Computed values

crystal & space group & functional & volume [A^3/atom] \\
\hline
BaThSb2 & R-3m & r2SCAN+rVV10 & 37 \\
Zr5Ru4In & P4/mmm & r2SCAN meta-GGA & 18 \\
Na2Ag2ThTe4 & C2/m & r2SCAN+rVV10 & 29 \\
K5GaSn2 & P21/m & r2SCAN meta-GGA & 42 \\